Calculated properties

Compound  Symmetry  System  Theory  Remark  Result
Rb2SnF6  P-3m1  (11-20) surface, 9.3 Å film  SevenNet-l3i5 (machine-learned potential)  -  surface energy 0.29 J/m²
ZrGeSb  P4/nmm, no. 129  (101) face, 10.4 Å thin film  LDA  -  density of states within about 0.2 eV of the Fermi level 0.347 states/eV per atom
GaAlAsSb  P3m1  (11-20) surface, 6.2 Å film  PBE  doubtful: it includes the strain energy of another functional's geometry  surface energy 0.48 J/m²
SnCSi10  Cm, no. 8  -  AM05  -  density of states within about 0.4 eV of the Fermi level 0.101 states/eV per atom
ZrSn3Se8  P-3m1, no. 164  sheet, 1-layer  LAK  -  calculated smallest direct gap 0.735 eV
CdInAlO4  R3m  (11-20) surface, 8.4 Å film  PBE  -  electron affinity 4.68 eV
NiCu4  C2/m, no. 12  (001) face, 10.9 Å thin film  PBE  -  density of states within about 0.2 eV of the Fermi level 0.499 states/eV per atom
MgAgSb  F-43m, no. 216  substitutional silicon impurity at the antimony site, 1-in-8 replacement  r2SCAN  doubtful  substitution energy 0.79 eV